First-principles data

crystal & symmetry & case & experiment & method & result \\
\hline
ZrNi2Si2 & I4/mmm & - & - & GGA-PBEsol & formation energy -0.90 eV/atom \\
Rb$_2$Pb$_2$Te$_3$ & Pnma & - & - & HSE & calculated energy band gap 1.57 eV \\
zinc-blende ZnS & - & - & density 4 g/cm³ (sphalerite, 298 K), cohesive energy 3.17 eV per atom (β, 298 K) & r²SCAN+rVV10 & crystal density 4.18 g/cm^3; formation energy ΔE$_{cp}$ relative to the most competing phases -571 meV atom⁻¹; atomization energy per atom 3.35 eV/atom \\
FeCo$_2$ & I4/mmm & (101) face & - & r²SCAN & E$_{surf}$ 2.91 J m-2 \\
HoAu2Zn9 & I41/amd & (321) surface & - & r²SCAN & E$_{surf}$ 1.22 J m-2 \\
Ba$_6$CeO$_8$ & Fm$\bar{3}$m & - & - & r²SCAN & formation energy -2.97 eV/atom \\
Mg$_2$PtSn & F$\bar{4}$3m & - & - & r²SCAN & crystal density 8.24 g/cm^3; atomization energy per atom 3.47 eV/atom; density of states at the Fermi energy 0.266 per eV per atom \\
MgTiAu$_2$ & Fm$\bar{3}$m & (331) face & - & r²SCAN & E$_{vac}$ − E$_F$ 4.04 eV \\
C14 Ti$_2$Ni$_3$Si & - & - & - & r²SCAN & site magnetic moment (max.) 0.57 μ_B; spontaneous magnetization 0.26 T; unsigned degree of spin polarisation at E$_F$ 42 %; magnetic energy difference ΔE = E$_{other}$ − E$_{FM}$ (lowest-energy other order) 5 meV per magnetic atom \\
Ca$_7$TeBr$_{12}$ & R$\bar{3}$ & - & - & r²SCAN+rVV10 & calculated energy band gap 4.26 eV \\
Sc$_4$InSe$_6$ & Cmcm & - & - & r²SCAN+rVV10 & total magnetic moment per atom 0.00 μB per atom \\
Sc$_2$GeS & R$\bar{3}$m & - & - & r²SCAN & crystal density 4.15 g/cm^3; formation energy ΔE$_{cp}$ relative to the most competing phases 24 meV atom⁻¹; atomization energy per atom 5.23 eV/atom; density of states at the Fermi energy 0.20 per eV per atom \\
Ti$_5$ON$_4$ & Immm & (011) face & - & r²SCAN & E$_{vac}$ − E$_F$ 3.14 eV \\
TcSb$_2$ & Pnnm & - & - & r²SCAN & average volume per atom 22.4 Å^3/atom \\
MnAl$_7$W$_{12}$O$_{48}$ & P1 & - & - & r²SCAN & crystal density 5.12 g/cm^3; formation energy ΔE$_{cp}$ relative to the most competing phases 19 meV atom⁻¹; atomization energy per atom 6.37 eV/atom \\
MgHgSi$_2$P$_4$ & I$\bar{4}$ & sulfur interstitial & - & the study of a defect (r²SCAN, against HSE06's band edges) & E$_{form}$ (mid-gap Fermi level, growth conditions favoring the defect) 3.01 eV; interstitial formation energy at mid-gap (elemental reference) 1.33 eV \\